First-principles data

At the r2SCAN level, In₅Ga₂As₂Sb₅ [R3m, no. 160] shows a lattice constant a of 4.463 Å, a lattice constant c of 76.68 Å, a density of 5.546 g/cm³, a mean distance to the nearest neighbour of 2.684 Å, a shortest distance from In to its first shell of neighbours of 2.643 Å and a longest distance from In to its first shell of neighbours of 2.849 Å.
At the HSE06 level, Pd4Mg3Al [P4/mmm] (P4/mmm order with 50% unlike pairs) shows a computed band gap of 0.00 eV.
According to PBEsol, Hg₄CdS₃Se₂ [R3m, no. 160] has a formation energy of -0.15 eV/atom.
According to SevenNet-l3i5 (machine-learned potential), Ca₂Ir₄InSi₃ [P4̄m2, no. 115] has a volume of 18.2 Å³/atom.
At the N12 level, In₄ZrTe₄ [P1̄, no. 2] (+1% uniaxial strain along [001]) shows a computed band gap of 0.00 eV.
According to OFR2, Ga3AlAsSb3 [R3m] (remark: doubtful: it includes the strain energy of another functional's geometry) has a formation energy of -0.22 eV/atom.
At the r2SCAN level, InAl₃N₂As₂ [Cm, no. 8] (at 1.5 GPa) shows a longest distance from In to its first shell of neighbours of 2.201 Å and a change in volume of -1.404 %.
At the WC level, ZrMnSb [P4/nmm, no. 129] shows a density of states within about 0.2 eV of the Fermi level of 0.637 states/eV per atom.